Calculated properties

UNb2B4 (space group Immm) (no spin) was studied in r²SCAN, where its E$_{form}$ equals -0.6 eV per atom.